- Ca2SrZn3 (P4/mmm, No. 123): r²SCAN+rVV10 formation energy -0.19 eV/atom
- Al6CN5Ti12 (P-31m, No. 162): r²SCAN+rVV10 (remark: doubtful: it includes the strain energy of another functional's geometry) formation energy -1.26 eV/atom
- TaNb3Cr8 (P-4m2): BEEF-vdW (remark: doubtful: it includes the strain energy of another functional's geometry) formation energy -0.04 eV/atom
- AlLa2Mg (P4/mmm, No. 123): LDA (remark: doubtful: it includes the strain energy of another functional's geometry) formation energy -0.21 eV/atom
- As2SSc6 (C2/m, No. 12): HSE06 formation energy -1.22 eV/atom
- AsIn3P2 (Pmn2_1, No. 31): HSE06 formation energy -0.34 eV/atom
- NiTi martensite: r²SCAN+rVV10 (remark: doubtful: it includes the strain energy of another functional's geometry) formation energy -0.40 eV/atom; vs measured: NiTi (B2, Pm-3m): formation enthalpy = -68 kJ/mol, or -0.35 eV/atom
- Ni2Te3Ti (P2_1/m, No. 11): r²SCAN+D3(BJ) formation energy -0.52 eV/atom
- InRuZr (Cmcm, No. 63): r²SCAN formation energy -0.45 eV/atom
- ordered Mg0.5Cd1.5Pt3Si (R3m, No. 160): r²SCAN formation energy -0.61 eV/atom
- ordered Ba0.5Ca0.5CuSi (P-3m1, No. 164): SevenNet-l3i5 (machine-learned potential) formation energy -0.34 eV/atom
- X1-LSO: r²SCAN formation energy -3.61 eV/atom
- Co2LaY (Amm2, No. 38): OFR2 (remark: doubtful: it includes the strain energy of another functional's geometry) formation energy -0.07 eV/atom
- α-sodium metavanadate: PBEsol formation energy -2.33 eV/atom; vs measured: formation enthalpy = -1147.7 kJ/mol (298 K)
- ordered In0.4Al0.6P (C2, No. 5): PBEsol formation energy -0.43 eV/atom
- Ta3C2 (R-3c): PET-OMat-S (machine-learned potential) formation energy -0.61 eV/atom